Formula, Symmetry, Case, Method, "Average lattice thermal conductivity at room temperature from the Boltzmann transport equation (machine-learned potential, mass of one element changed) [W/(m·K)]", "κL along the highest-κL direction with one element's mass modified (BTE, MLIP, 300 K) [W/(m·K)]", Boltzmann-transport lattice thermal conductivity κl along the poorest-conducting direction at room temperature from a machine-learned force field after mass substitution on one element [W/(m·K)], MLIP-BTE phonon thermal conductivity anisotropy factor (highest/lowest direction) at room temperature with one element's atomic mass modified, "Average isotopically pure lattice thermal conductivity at room temperature (BTE, machine-learning potential, atomic mass of one element changed) [W/(m·K)]", Average phonon linewidth-to-frequency ratio at room temperature from the Boltzmann transport equation using a machine-learned potential with the mass of one element altered [%]
Li2SrCu2N2, I41/amd, "temperature: 300, mass of: Cu, mass: 35.2", "Boltzmann equation in PET-MAD, on a structure that the potential relaxed and DFT didn't, with Cu's mass set to 35.2", 9.38, 12.74, 2.65, 4.81, 9.69, 2.1
trigonal CaZn2N2, P-3m1, "temperature: 300, mass of: Ca, mass: 173.0", "Boltzmann equation in PET-MAD, on a structure that the potential relaxed and DFT didn't, with Ca's mass set to 173", 7.95, 8.78, 6.30, 1.39, 8.23, 2.4